LAK on r²SCAN geometries predicts that a Ga atom (bonded to 4 O; 2.79 Å from the defect) at an O vacancy holding two H (charge +2; as one H on metal and a hydroxyl; the missing O was bonded to 3 Ga; nearest metals Ga at 1.9 Å, Ga at 2.0 Å, Ga at 2.1 Å, Zn at 3.0 Å and Ga at 3.1 Å) in amorphous Ga-Zn oxide (Ga:Zn = 5:1) (remark: such values missed their lab check; a learned potential made the glass) has a ⁷¹Ga quadrupolar coupling constant C_Q of 14.1 MHz.

LAK on r²SCAN geometries predicts that a Ga atom (bonded to 5 O; to 4 O without the defect; 2.51 Å from the defect) at interstitial H (charge -1; as a hydroxyl; nearest metals Ga at 2.5 Å, Ga at 2.5 Å, Ga at 2.5 Å, Ga at 2.6 Å and In at 2.8 Å) in non-crystalline In-Ga oxide of metal composition In:Ga = 1:2 (remark: such values missed their lab check; a learned potential made the glass; metals trap two of the electrons, and in HSE06 such forms are almost never as stable as charge +1; includes a lasting rearrangement of the glass) has a ⁷¹Ga quadrupolar coupling constant C_Q of 22.1 MHz.

r²SCAN with semicore states gives a Ga atom (bonded to 4 O at 1.78 to 1.86 Å) in non-crystalline In-Ga oxide of metal composition In:Ga = 1:5 (pristine, quenched model 3) (remark: such values missed their lab check; a learned potential made the glass) a ⁷¹Ga quadrupolar coupling constant C_Q of -17.7 MHz.

HSE06 on r²SCAN geometries gives a Ga atom (bonded to 4 O; 2.79 Å from the defect) at interstitial H (charge +1; as a hydroxyl; nearest metals Zn at 2.4 Å, Ga at 2.4 Å, Ga at 2.6 Å, Zn at 2.6 Å and Ga at 2.8 Å) in non-crystalline Ga-Zn oxide of metal composition Ga:Zn = 2:1 (remark: such values missed their lab check; a learned potential made the glass; includes a lasting rearrangement of the glass) a ⁷¹Ga quadrupolar coupling constant C_Q of 18.3 MHz.

LAK on r²SCAN geometries predicts that a Ga atom (neighbours O at 1.84, 1.90 and 1.91 Å; H at 1.53 Å; nearest metal Ga at 2.87 Å; 1.53 Å from the defect) at an O vacancy with one H 3.9 Å away (charge -1; as H on metal; the missing O was bonded to 1 In, 2 Ga and 1 Zn; the metals nearest to the vacant site are Zn at 1.5 Å, Ga at 1.8 Å, Ga at 2.1 Å, Zn at 2.6 Å and In at 3.6 Å) in amorphous In-Ga-Zn-O (In:Ga:Zn = 2:3:1) (remark: such values missed their lab check; a learned potential made the glass; metals trap two of the electrons, and in HSE06 such forms are almost never as stable as charge +1) has a ⁷¹Ga quadrupolar coupling constant C_Q of -37.7 MHz and a ηQ of 0.80.

HSE06 on r²SCAN geometries predicts that a Ga atom (bonded to 4 O; 3.71 Å from the defect) at an O vacancy holding two H (charge +2; as one H on metal and a hydroxyl; the missing O was bonded to 2 Ga and 1 Zn; nearest metals Ga at 1.9 Å, Ga at 2.2 Å, Zn at 2.6 Å, Ga at 3.0 Å and Ga at 3.6 Å) in amorphous In-Ga-Zn-O (In:Ga:Zn = 1:4:1) (remark: such values missed their lab check; a learned potential made the glass; the sign means little, as η is near 1) has a ⁷¹Ga quadrupolar coupling constant C_Q of 17.9 MHz.

LAK on r²SCAN geometries gives a Ga atom (bonded to 5 O at 1.78 to 2.31 Å) in amorphous Ga2O3 (a-Ga2O3) (pristine, quenched model 5) (remark: such values missed their lab check; a learned potential made the glass) a ⁷¹Ga quadrupolar coupling constant C_Q of -28.0 MHz.

HSE06 on r²SCAN geometries predicts that a Ga atom (bonded to 4 O; 3.44 Å from the defect) at interstitial H (charge -1; as a hydroxyl; nearest metals Zn at 2.6 Å, In at 2.7 Å, Ga at 3.4 Å, Ga at 3.5 Å and Zn at 3.6 Å) in amorphous InGaZnO4 with a low mass density of 5.24 g cm⁻³ (remark: such values missed their lab check; a learned potential made the glass; metals trap two of the electrons, and in HSE06 such forms are almost never as stable as charge +1; includes a lasting rearrangement of the glass; the sign means little, as η is near 1) has a ⁷¹Ga quadrupolar coupling constant C_Q of 18.6 MHz.

r²SCAN with semicore states predicts that a Ga atom (bonded to 5 O at 1.85 to 2.20 Å) in non-crystalline In-Ga oxide of metal composition In:Ga = 1:1 (pristine, quenched model 6) (remark: such values missed their lab check; a learned potential made the glass) has a ⁷¹Ga quadrupolar coupling constant C_Q of 23.1 MHz.